{"formula": "Sn-doped (11-21)[1-100] symmetric tilt GB in hcp Ru", "case": "substitutional at a Ru site 0.7 Å from the GB plane, one solute per 0.84 nm²", "xc": "r2SCAN", "remark": "this method missed its lab check", "segregation energy from a substitutional site in bulk Ru (negative if bound) [eV]": -0.53}